DFT results

* NbCo₂Al₆ [Fmmm], lattice parameters set to NbRu₂Al₆ values: DFT (PBEsol) D(E) averaged from about 0.2 eV below to about 0.2 eV above EF 0.770 states/eV per atom
* RbK₂Cu₃Bi₂ [R3̄m]: DFT (PBEsol) bulk modulus 20 GPa
* NiAgSn₆ [P3]: PET-OMat-S (machine-learned potential) formation energy per atom 0.01 eV atom⁻¹
* In₂Al₅P₇ [R3m], lattice parameters set to Ga₂Al₅P₇ values: DFT (PBEsol) computed bandgap energy 0.80 eV
* C₄Cl₄S₃ [P1̄]: HSE06+D3 computed minimum direct energy gap 3.345 eV
* La₃Al₁₅Zr₅O₃₇ [Cc], lattice parameters set to La₃Al₁₅Ti₅O₃₇ values: HISS (remark: doubtful: the cells may differ in a second way, such as a distortion that only some of them made, so their differences needn't come from the stated change) computed minimum direct energy gap 6.231 eV
* PdNb2Te6 [C2/m], -4.5% uniaxial strain along [010]: vdW-DF-cx D(E) averaged from about 0.2 eV below to about 0.2 eV above EF 0.237 states/eV per atom
* Ti₅In [Cmmm]: DFT (r2SCAN) formation energy per atom -0.11 eV atom⁻¹